Compound; Space group; Case; Method; Result; lab value
rock-salt CaSe; -; +3.38% shear strain between [001] and [110]; DFT (PBEsol); "wavenumber of the lowest-lying optical phonon at the Brillouin zone centre (negative if imaginary) 179.8 cm-1; average electronic part of the relative permittivity 5.849; n_avg (long-wavelength limit, mean over directions) 2.418"; "unstrained CaSe (B1, Fm-3m): refractive index = 2.274 (at 589 nm); unstrained CaSe (rock-salt, Fm-3m): electronic permittivity = 5.04"
tetragonal NbW₂Mo; P4mm, tetragonal; -; DFT (PBEsol); wavenumber of the lowest-lying optical phonon at the Brillouin zone centre (negative if imaginary) 133.7 cm-1; -
WMoSe2Te2; P3m1; -; optB88-vdW; volume per atom 24.1 Å³/atom; -
zhangpeishanite (BaFCl); -; -; HSE06 hybrid DFT; calculated VBM–CBM gap 6.82 eV; -